Experiment gives unstrained AlSb (F-43m) a smallest direct gap of 2.15 eV.
Task: estimate the PBE0 result for wurtzite aluminium antimonide ((0001)-plane biaxial strain: -0.75%).
Answer: theoretical smallest direct gap 2.374 eV

Q: What does PBE give for AuLiZn2 (Fm-3m)?
A: The bulk modulus is 83 GPa.

Q: What does PBE give for hexagonal-diamond germanium (#194) (under uniaxial strain of +1% in the [11-20] direction)?
A: The theoretical band gap is 0.00 eV.

Task: estimate the r²SCAN result for a 2D form of MoS2Te2W (in-plane strain: +4.8%, biaxial).
Answer: work function 5.21 eV

In the lab, InSb (F-43m) shows a shear modulus of 24.2 GPa (zincblende, isotropic polycrystal average), a Young's modulus of 61.9 GPa (zincblende, isotropic polycrystal average), a C11 of 67.2 GPa (zincblende, 298 K), a C12 of 36.7 GPa (single crystal, 298 K, adiabatic), a C44 of 30.2 GPa (cubic, single crystal, 298 K) and a Poisson's ratio of 0.27 (sphalerite).
Q: What does MACE-MPA-0+D3(BJ) (machine-learned potential) give for zinc-blende InSb (F-43m)?
A: The shear modulus (Hill average) is 16.92 GPa, the Young's modulus (Hill average) is 45.09 GPa, the elastic constant C11 is 56.50 GPa, the elastic constant C12 is 39.05 GPa, the elastic constant C44 is 26.30 GPa and the Poisson's ratio (Hill average) is 0.333.

Q: What does PBE0@PBE give for HfO6Sr4 (#167)?
A: The theoretical band gap is 6.08 eV.

Q: What does PBEsol give for AuMn2Zn (#123)?
A: The volume is 14.2 Å³ per atom.

Task: estimate the r²SCAN+SOC result for HfWVC3 (P-3m1) (P-3m1 order with 0% unlike pairs) (remark: doubtful: it includes the strain energy of another functional's geometry).
Answer: formation energy -0.46 eV per atom

Task: estimate the rigid-ion Morse (force field) result for Ge2O8SiSn (#10).
Answer: volume 9.7 Å³ per atom

Q: What does PBE+U give for Cu2CdSnO4 (P4mm)?
A: The theoretical band gap is 0.00 eV.

Task: estimate the PBE result for BiGe2InSe5 (#156).
Answer: theoretical band gap 0.00 eV

Q: What does PET-OMat-S (machine-learned potential) give for zirconium(IV) selenide (#14) (remark: doubtful: it includes the strain energy of another functional's geometry)?
A: The formation energy is -1.23 eV per atom.

Task: estimate the SevenNet-l3i5 (machine-learned potential) result for In3AlP2Bi2 (R3m).
Answer: formation energy -0.03 eV per atom

Task: estimate the MACE-MPA-0 (machine-learned potential) result for CSi5Sn2 (#8).
Answer: shear modulus (Hill average) 20.16 GPa and Young's modulus (Hill average) 54.89 GPa

Task: estimate the SevenNet-l3i5 (machine-learned potential) result for Fe2MnNi7Pd2 (#25) (under uniaxial strain of +1.6% in the [010] direction).
Answer: energy relative to the unstrained cell 1.280 meV/atom and uniaxial stress, positive in tension 2.173 GPa

Task: estimate the PBE result for N3Nb2Zr (#189) (in the unit cell of TaNb2N3).
Answer: mean distance to the nearest neighbour 2.194 Å and mean distance from the Zr site to its 6 nearest neighbours 2.253 Å

Task: estimate the r²SCAN result for sodium zinc orthosilicate (#7) ((001)-plane biaxial strain: -1.2%).
Answer: electron effective mass 0.43 electron masses

Q: What does LDA give for B2 NiAl (Pm-3m) (on the lattice of RuAl) (remark: doubtful)?
A: The mean Fermi velocity is 6.828 10⁵ m/s.

Task: estimate the PBEsol result for InGa5P6 (P3m1) (+1.8% shear strain between [1-100] and [11-20]).
Answer: theoretical smallest direct gap 0.780 eV

Task: estimate the PBE result for BaHf2O6Sr (#123).
Answer: theoretical band gap 3.72 eV

Q: What does LDA give for BiGe2SbTe5 (#156) (remark: doubtful: it includes the strain energy of another functional's geometry)?
A: The formation energy is -0.07 eV per atom.

Q: What does PBE+D3(BJ) give for CuI4In (#166)?
A: The volume is 31.6 Å³ per atom.

Task: estimate the PBEsol result for CdCoO2 (R-3m) (+1.2% biaxial strain in the (0001) plane).
Answer: mean Fermi velocity 0.857 10⁵ m/s, spin polarisation near the Fermi level -98.37 % and largest spin moment on one atom 2.527 μB

Task: estimate the PET-OMat-S+D3(BJ) (machine-learned potential) result for Al2SSe (#187).
Answer: formation energy -0.77 eV per atom